Calculated properties

With r²SCAN+U, we obtain for Cu2Fe3Nb(PO4)6 (space group P1) a depth of the opposite-spin VBM below the overall VBM of 0.06 eV and a CBM offset between the two spin channels of 0.43 eV.
With r²SCAN+U, we obtain for Fe$_3$CoBi$_4$O$_{12}$ (space group P1) a depth of the opposite-spin VBM below the overall VBM of 0.07 eV and a CBM offset between the two spin channels of 0.93 eV.
Calculations on C$_{20}$H$_{40}$CuN$_6$O$_8$ (space group P$\bar{1}$) with r²SCAN+rVV10 yield a depth of the opposite-spin VBM below the overall VBM of 0.23 eV and a CBM offset between the two spin channels of 0.80 eV.
With r²SCAN+rVV10, we obtain for CsPa2Br8 (space group P-1) a depth of the opposite-spin VBM below the overall VBM of 2.42 eV and a CBM offset between the two spin channels of 0.76 eV.
With r2SCAN, we obtain for AmK$_5$O$_6$ (space group C2/m) a depth of the opposite-spin VBM below the overall VBM of 1.02 eV and a CBM offset between the two spin channels of 0.93 eV.
With r2SCAN, we obtain for Mn2InCr3Se8 (space group R-3m) a depth of the opposite-spin VBM below the overall VBM of 0.89 eV and a CBM offset between the two spin channels of 0.14 eV.
Calculations on PuYCaO$_6$ (space group P$\bar{3}$1c) with r²SCAN+U yield a depth of the opposite-spin VBM below the overall VBM of 0.11 eV and a CBM offset between the two spin channels of 0.20 eV.
With r²SCAN+rVV10, we obtain for K3LiPa3Se8 (space group R-3m) a depth of the opposite-spin VBM below the overall VBM of 1.36 eV and a CBM offset between the two spin channels of 0.34 eV.
With r²SCAN+rVV10, we obtain for magnesium thiochromite (space group P$\bar{3}$m1) a depth of the opposite-spin VBM below the overall VBM of 0.99 eV and a CBM offset between the two spin channels of 0.45 eV.
Calculations on K2NaCrF6 (space group Fm-3m) with r²SCAN+U yield a depth of the opposite-spin VBM below the overall VBM of 2.28 eV and a CBM offset between the two spin channels of 0.85 eV.
Calculations on PuNpLi$_2$F$_8$ (space group I$\bar{4}$) with r²SCAN+U yield a depth of the opposite-spin VBM below the overall VBM of 0.40 eV and a CBM offset between the two spin channels of 1.46 eV.
With r²SCAN+U, we obtain for NpInNaCl$_6$ (space group P$\bar{3}$1c) a depth of the opposite-spin VBM below the overall VBM of 0.07 eV and a CBM offset between the two spin channels of 0.70 eV.